According to rev-vdW-DF2//r2SCAN+rVV10, the reaction NMe2* → NMe* + CH3* (ligand's decomposition on a metal; following HNMe2 → NMe2* + H) on clean (110) surface of Mo (1.12 nm² simulation cell) (remark: not checked against measurements) has a reaction energy of -1.34 eV and a reaction energy (to the product, at the best site found) of -1.48 eV. According to RPBE//rev-vdW-DF2, the H-transfer step from adsorbed COH to the Ru(10-11) surface, COH* → CO* + H* (remark: not checked against measurements) has a reaction energy (each species adsorbed separately) of -0.60 eV.